tetragonal Zn₂GeSiP₄ (I4̄)
functional: r²SCAN
length of lattice vector a: 5.412 Å
cell length c: 10.58 Å

monoclinic Sc₅Pd₄Si₆ (C2/m), Ti substitutional on Sc (TiSc) (12-fold site), 1/10 substitution
functional: mBEEF
remark: doubtful: it includes the strain energy of another functional's geometry
substitution energy E_sub: 0.60 eV

triclinic In₂AlGaSe₄ (P1)
functional: HSE06
calculated bandgap energy: 0.70 eV

SrPtZn (P4/nmm), neutral Sr-on-Zn antisite, 24-atom cell
functional: r²SCAN
average outward displacement of the defect's nearest neighbors: 0.225 Å
maximum atomic displacement in the host lattice: 0.226 Å

Ti2TaSb (P4/mmm), (110) surface, 4.9 Å film
functional: SOGGA
E_vac − E_F: 4.33 eV

ilmenite-type zinc metagermanate, Ni substitutional on Zn (NiZn), 1/8 substitution
functional: HSE06
calculated maximum gap around the Fermi energy: 4.353 eV
calculated HOMO-LUMO gap: 4.353 eV
net μ_spin per cell: 2 μ_B
maximum atom-resolved spin moment: 1.753 μ_B

rhombohedral Te₄O₉ (R3̄), Ir substitutional on Te (IrTe) (6-fold site), 1/16 substitution
functional: LDA
remark: doubtful: it includes the strain energy of another functional's geometry
substitution energy E_sub: 2.37 eV

triclinic AlBAs₂ (P1), neutral H at an interstitial site (Hᵢ), supercell size: 24 atoms
functional: HSE06
calculated maximum gap around the Fermi energy: 1.089 eV
calculated HOMO-LUMO gap: 0.000 eV